We ran r2SCAN+rVV10 on the (102) surface of LaZnSbO (P4/nmm) and found that its ionization potential is 3.50 eV.
When Li4NpO5(110) surface (I4/m) is calculated with r²SCAN, the ionization potential is 5.02 eV.
We ran r²SCAN on CsNaSe(001) surface (P4/nmm) and found that its ionization potential is 2.75 eV.
We ran r²SCAN on Al2SeS2(010) surface (Cc) and found that its ionization potential is 5.84 eV.
When Gd3Ta12SbO36(010) surface (Cm) is calculated with r²SCAN, the ionization potential is 6.80 eV.
We ran r2SCAN+rVV10 on the (10-10) surface of K6MnTe4 (P63mc) and found that its ionization potential is 3.06 eV.
When KMgAsO4(100) surface (Pna21) is calculated with r²SCAN, the ionization potential is 5.50 eV.
When Ba3GaO5(101) surface (I4/mcm) is calculated with r²SCAN, the ionization potential is 4.83 eV.
We ran r2SCAN+rVV10 on TiSnO4(110) surface (P-421m) and found that its ionization potential is 7.95 eV.
When Ba4CaPdSi8B4O28(100) surface (Fmm2) is calculated with r²SCAN, the ionization potential is 6.68 eV.
When ZnGaPS(11-20) surface (R3m) is calculated with r2SCAN+rVV10, the ionization potential is 5.89 eV.
We ran r2SCAN+U+rVV10 on beta-copper(II) pyrovanadate(011) surface and found that its ionization potential is 8.17 eV.
When the (0001) surface of Pb4Bi2Te7 (R-3m) is calculated with r2SCAN+rVV10, the ionization potential is 5.30 eV.
When Pb2TeO5(100) surface (C2/c) is calculated with r²SCAN, the ionization potential is 5.94 eV.
We ran r²SCAN on K3BN2(110) surface (P21/c) and found that its ionization potential is 1.35 eV.
When CsLuMgTe3(010) surface (Cmcm) is calculated with r²SCAN, the ionization potential is 2.90 eV.